DFT results

## aluminum-doped ZnSe (F-43m) with a dopant concentration of 6.9×10²⁰ atoms/cm³ (3.12% of the zinc replaced), without spin-orbit coupling, periodic arrangement of neutral dopant atoms, undoped bulk r2SCAN cell dimensions
TASK on r2SCAN geometries results
remark: not checked against measurements; the sampled k-points may miss some valleys
Fermi energy measured from the bottom of the conduction band: 1.032 eV

## indium gallium oxide (amorphous, 1 In per 1 Ga), In atom (neighbours O at 2.04, 2.14, 2.17 and 2.51 Å; H at 1.73 Å; nearest metal Ga at 3.22 Å; 1.73 Å from the defect) at an O vacancy holding two H (charge 0; as two H on metals; the missing O was bonded to 2 In and 1 Ga; nearest metals Ga at 1.7 Å, In at 2.2 Å, In at 2.2 Å, In at 3.6 Å and Ga at 3.7 Å)
r2SCAN results
remark: such values missed their lab check, which had only other elements; a learned potential made the glass
¹¹⁵In quadrupole coupling C_Q (eQV_zz/h): -442 MHz
quadrupole asymmetry parameter η: 0.23

## beta-Ga₂O₃, Zn–H complex (Zn_Ga–Hᵢ), charge +1, spin 1/2, on the Ga site with 4 O at a mean 1.84 Å, about C1 symmetry, nucleus: Ga with 4 O at 1.82 to 1.87 Å, 3.25 Å from the atom with the most spin
HSE06 results
⁶⁹Ga quadrupole coupling constant: 19.9 MHz
η: 0.80
N↑ − N↓ in the atom's Voronoi cell: -0.003 electrons
local s-channel spin population (PAW-sphere projection): -0.001 electrons
local p-channel spin population (PAW-sphere projection): -0.002 electrons
integrated d spin density inside the atomic PAW sphere: 0.001 electrons

## α-Al₂O₃ (R3̄c), C–Ge complex (C_O–Ge_Al), charge +1, spin 1, about C1 symmetry, nucleus: O with 4 Al at 1.86 to 2.04 Å, 2.57 Å from the atom with the most spin
r2SCAN on HSE06 geometries results
quadrupolar coupling constant χ of oxygen-17: 2.58 MHz
N↑ − N↓ in the atom's Voronoi cell: 0.077 electrons